MACE-MPA-0 (machine-learned potential) gives Bi4SbSc5 (space group No. 87) a bulk modulus B_0 of 61 GPa. B3LYP gives C12H6Se6 (space group No. 15) a calculated energy gap of 2.08 eV. AM05 predicts that Sr2RuPt3Si4 (strontium ruthenium platinum silicide) (space group No. 115) has an electronic density of states near the Fermi level (within about 0.2 eV) of 0.391 states/eV per atom. DFT-PBEsol gives C3H5AuClN (space group P21/m) a calculated energy gap of 3.68 eV. DFT-PBEsol gives Cu2S2Se2SnZn (space group No. 1) (P1-type order, 67% pairs of dissimilar atoms) a relative energy vs. C2 ordering of -3.188 meV/atom. r²SCAN+rVV10 gives Sr2SeI2 (space group P-3m1) a calculated energy gap of 3.22 eV. DFT-PBEsol predicts that Ti3NiTe6 (titanium nickel telluride) (space group No. 148) has a lowest ω_opt(Γ) (< 0 if imaginary) of 92.49 cm^-1. r²SCANh predicts that EuFCl (space group P4/nmm) has a net magnetization of 2.33 μB per atom. DFT-PBEsol predicts that CaMgPd2Si2 (calcium magnesium palladium silicide) (space group No. 164) has a lowest ω_opt(Γ) (< 0 if imaginary) of 83.91 cm^-1. WC gives the Pd-Au-Cu compound PdAu5Cu4 (space group No. 65) an E_form of -0.07 eV atom⁻¹. DFT-PBEsol predicts that the Y-Pd-In compound YPd2In3 (space group No. 191) has a bulk modulus B_0 of 102 GPa. rVV10 gives C2H6Cl5TaTe (space group No. 36) (under 4 GPa) (remark: without LO-TO splitting) an ω_max(Γ) of 3128 cm^-1. TASK gives t-O2Zr an average electron effective mass of 0.86 m_e. evGW0@r²SCAN predicts that S5SeSn3 (space group No. 146) has a calculated energy gap of 2.37 eV. PBEsol+D3(BJ) predicts that Cs2CeBr6 (cesium cerium bromide) (space group No. 164) has an E_form of -2.03 eV atom⁻¹. DFT-r2SCAN gives Au2GeMgSe4 (space group No. 121) a density of 6.567 g/cm3, a mean nearest-neighbour distance of 2.479 Å, a unit cell dimension a of 5.876 Å, a cell length c of 11.82 Å and an average nearest-neighbor distance at the 4-coordinate Au site of 2.593 Å. DFT-HSE06 predicts that MnTiCl6 (manganese titanium chloride) (space group No. 148) has a largest on-site spin moment of 4.552 μ_B. DFT (LDA) gives the Sc-Cu-Ga compound Sc2Cu2Ga (space group No. 127) (+2.4% axial strain in the [110] direction) (remark: doubtful) an electronic density of states near the Fermi level (within about 0.2 eV) of 0.738 states/eV per atom. rev-vdW-DF2 gives RbAsCl4 (space group C2) (remark: doubtful: it includes the strain energy of another functional's geometry) an E_form of -1.28 eV atom⁻¹. DFT-r2SCAN predicts that HfTiCSi (space group Pm) (+3% biaxial strain in the (100) plane, other dimensions held) has an electronic density of states near the Fermi level (within about 0.2 eV) of 0.389 states/eV per atom, an energy difference ΔE with respect to the unstrained lattice of 28.06 meV/atom and an average in-plane stress (tensile positive) of 9.883 GPa. DFT-r2SCAN predicts that Pb2NbIrO6 (lead niobium iridium oxide) (space group No. 225) has an E_form of -1.72 eV atom⁻¹. PBEsol+SOC predicts that the Ti-Fe-Cu compound Ti2FeCu (space group No. 123) has an electronic density of states near the Fermi level (within about 0.2 eV) of 1.006 states/eV per atom. DFT-r2SCAN gives the Ta-Co compound TaCo7 (space group No. 225) an electronic density of states near the Fermi level (within about 0.2 eV) of 0.723 states/eV per atom, a spin polarization P close to the Fermi level of -79.54 % and a largest on-site spin moment of 2.064 μ_B. rMS-RPBEl gives the Sr-Cd-Au-Zn compound Sr2CdAuZn4 (space group No. 6) (remark: doubtful: it includes the strain energy of another functional's geometry) an E_form of -0.27 eV atom⁻¹. DFT-r2SCAN gives the U-Ni-Zn-Sn compound U2NiZnSn2 (space group No. 187) ((0001) plane strained biaxially by +2%) a net magnetization of 1.06 μB per atom. HSEsol gives the Pt-Ag compound PtAg (space group No. 59) a calculated energy gap of 0.00 eV. PET-OMat-S (machine-learned potential) predicts that NaGaTe2 (sodium gallium telluride) (space group No. 115) ((001) plane strained biaxially by +0.5%) has a volume per atom of 35.7 Å3/atom. DFT (LDA) predicts that HfS3 (space group P21/m) (+3% uniaxial strain along [100]) has an orientationally averaged effective hole mass (harmonic average) of 0.718 m_e, an energy difference ΔE with respect to the unstrained lattice of 6.264 meV/atom and a uniaxial stress (tension positive) of 3.405 GPa. LDA+U gives SrAuO2 (space group P4/mmm) a volume per atom of 14.5 Å3/atom. DFT (LDA) predicts that HgPbSeTe (space group No. 160) (remark: doubtful: the gap is so narrow that the bands may be crossed or inverted) has a calculated smallest valence-to-conduction band gap at the same k-point of 0.444 eV. WC predicts that Nb3P2 (niobium phosphide) (space group No. 127) (fixed Nb3B2 cell) has an electronic density of states near the Fermi level (within about 0.2 eV) of 0.541 states/eV per atom. DFT-r2SCAN predicts that the Sc-Ni-Ag compound Sc3Ni2Ag (space group No. 123) ((100) plane strained biaxially by -2.4%) has an electronic density of states near the Fermi level (within about 0.2 eV) of 0.667 states/eV per atom and an average in-plane stress (tensile positive) of -3.595 GPa.